amorphous ternary oxide containing indium and gallium in a mole ratio of 2 to 1, O atom (bonded to 4 In; 3.05 Å from the defect) at an O vacancy (charge +2; the missing O was bonded to 2 In and 1 Ga; nearest metals Ga at 2.0 Å, In at 2.3 Å, In at 2.6 Å, Ga at 2.9 Å and Ga at 3.7 Å); LAK on r²SCAN geometries (remark: such values missed their lab check; a learned potential made the glass); oxygen-17 quadrupolar coupling C_Q 1.85 MHz
amorphous InGaZnO4, O atom (bonded to 3 In and 1 Zn; 2.77 Å from the defect) at an O vacancy (charge +2; the missing O was bonded to 1 In and 2 Zn; nearest metals Zn at 2.0 Å, In at 2.2 Å, Zn at 2.4 Å, Ga at 2.7 Å and Ga at 2.7 Å); HSE06 on r²SCAN geometries (remark: such values missed their lab check; a learned potential made the glass); oxygen-17 quadrupolar coupling C_Q 4.12 MHz
amorphous In-Ga-Zn oxide (In:Ga:Zn = 3:2:1), O atom (bonded to 3 In and 1 Zn at 2.09 to 2.19 Å), defect-free, quenched sample 4; r²SCAN with semicore states (remark: such values missed their lab check; a learned potential made the glass); oxygen-17 quadrupolar coupling C_Q -2.60 MHz
amorphous ternary oxide containing gallium and zinc in a mole ratio of 1 to 5, O atom (bonded to 1 Ga and 3 Zn at 1.95 to 2.11 Å), sample 3, generated by quenching, no defect introduced; LAK on r²SCAN geometries (remark: such values missed their lab check; a learned potential made the glass); oxygen-17 quadrupolar coupling C_Q 1.97 MHz
amorphous In-Ga-Zn oxide (In:Ga:Zn = 1:4:1), O atom (bonded to 2 Ga and 1 Zn at 1.82 to 1.98 Å) (the lower in coupling of 2 such), defect-free, quenched sample 3; LAK on r²SCAN geometries (remark: such values missed their lab check; a learned potential made the glass); oxygen-17 quadrupolar coupling C_Q 5.08 MHz
amorphous ternary oxide containing gallium and zinc in a mole ratio of 1 to 2, O atom (bonded to 1 Ga and 3 Zn; 3.15 Å from the defect) at an O vacancy holding one H (charge -1; as H on metal; the missing O was bonded to 1 Ga and 2 Zn; nearest metals Zn at 1.3 Å, Zn at 2.0 Å, Ga at 2.7 Å, Ga at 3.2 Å and Ga at 3.4 Å); HSE06 on r²SCAN geometries (remark: such values missed their lab check; a learned potential made the glass; metals trap two of the electrons, and in HSE06 such forms are almost never as stable as charge +1); oxygen-17 quadrupolar coupling C_Q -3.97 MHz
amorphous Ga-Zn oxide (Ga:Zn = 1:1), O atom (bonded to 3 Ga at 1.87 to 2.07 Å), defect-free, quenched sample 4; r²SCAN with semicore states (remark: such values missed their lab check; a learned potential made the glass); oxygen-17 quadrupolar coupling C_Q 5.10 MHz
amorphous ternary oxide containing indium and gallium in a mole ratio of 1 to 2, O atom (bonded to 1 In and 1 Ga; 2.58 Å from the defect) at interstitial H (charge -1; as H on metal; nearest metals In at 1.9 Å, In at 2.0 Å, Ga at 3.2 Å, Ga at 3.2 Å and In at 3.5 Å); LAK on r²SCAN geometries (remark: such values missed their lab check; a learned potential made the glass; usually not the lowest form at this charge; includes a lasting rearrangement of the glass); oxygen-17 quadrupolar coupling C_Q -5.79 MHz
amorphous ternary oxide containing indium and gallium in a mole ratio of 1 to 5, O atom (bonded to 2 In and 1 Ga; to 1 In and 2 Ga without the defect; 2.45 Å from the defect) at interstitial H (charge -1; as H on metal; nearest metals Ga at 1.5 Å, In at 2.5 Å, Ga at 2.8 Å, Ga at 2.9 Å and Ga at 3.2 Å); LAK on r²SCAN geometries (remark: such values missed their lab check; a learned potential made the glass; usually not the lowest form at this charge); oxygen-17 quadrupolar coupling C_Q 5.56 MHz
amorphous InGaZnO_x (In/Ga/Zn molar ratio 2/3/1), O atom (bonded to 2 Ga and 1 Zn; to 2 Ga without the defect; 3.18 Å from the defect) at an O vacancy (charge 0; the missing O was bonded to 2 In, 1 Ga and 1 Zn; nearest metals In at 1.9 Å, Ga at 2.2 Å, Zn at 2.4 Å, In at 2.8 Å and Ga at 3.5 Å); LAK on r²SCAN geometries (remark: such values missed their lab check; a learned potential made the glass); oxygen-17 quadrupolar coupling C_Q -4.92 MHz
amorphous InGaZnO_x (In/Ga/Zn molar ratio 5/1/6), O atom (bonded to 1 Ga and 3 Zn; 3.00 Å from the defect) at an O vacancy (charge 0; the missing O was bonded to 2 In and 1 Ga; nearest metals In at 1.6 Å, Ga at 1.7 Å, In at 2.4 Å, Zn at 3.3 Å and In at 3.6 Å); DFT-r2SCAN (remark: such values missed their lab check; a learned potential made the glass; it may ionize in a larger cell; the sign means little, as η is near 1); oxygen-17 quadrupolar coupling C_Q -2.53 MHz; quadrupolar asymmetry 0.99
amorphous InGaZnO_x (In/Ga/Zn molar ratio 1/3/6), O atom (bonded to 2 Ga and 1 Zn; 3.13 Å from the defect) at an O vacancy holding one H (charge -1; as H on metal; the missing O was bonded to 1 Ga and 3 Zn; nearest metals Zn at 1.7 Å, Ga at 1.8 Å, Zn at 2.1 Å, Zn at 2.1 Å and Ga at 3.4 Å); DFT-r2SCAN (remark: such values missed their lab check; a learned potential made the glass; it may ionize in a larger cell; metals trap two of the electrons, and in HSE06 such forms are almost never as stable as charge +1); oxygen-17 quadrupolar coupling C_Q 5.07 MHz; quadrupolar asymmetry 0.55
amorphous ternary oxide containing indium and zinc in a mole ratio of 2 to 1, O atom (bonded to 4 In at 2.13 to 2.29 Å), sample 4, generated by quenching, no defect introduced; r²SCAN with semicore states (remark: such values missed their lab check; a learned potential made the glass); oxygen-17 quadrupolar coupling C_Q -1.37 MHz
amorphous InGaZnO_x (In/Ga/Zn molar ratio 1/2/1), O atom (bonded to 1 In and 2 Ga at 1.88 to 2.15 Å), sample 7, generated by quenching, no defect introduced; LAK on r²SCAN geometries (remark: such values missed their lab check; a learned potential made the glass; the sign means little, as η is near 1); oxygen-17 quadrupolar coupling C_Q -3.52 MHz
amorphous InGaZnO_x (In/Ga/Zn molar ratio 4/1/1), O atom (bonded to 2 In and 1 Ga; 3.33 Å from the defect) at an O vacancy (charge +2; the missing O was bonded to 3 In and 1 Ga; nearest metals Ga at 2.3 Å, In at 2.6 Å, In at 2.6 Å, In at 2.6 Å and Zn at 2.7 Å); HSE06 on r²SCAN geometries (remark: such values missed their lab check; a learned potential made the glass); oxygen-17 quadrupolar coupling C_Q 4.65 MHz
amorphous ternary oxide containing gallium and zinc in a mole ratio of 2 to 1, O atom (bonded to 3 Ga at 1.82 to 1.97 Å), sample 8, generated by quenching, no defect introduced; LAK on r²SCAN geometries (remark: such values missed their lab check; a learned potential made the glass); oxygen-17 quadrupolar coupling C_Q 5.66 MHz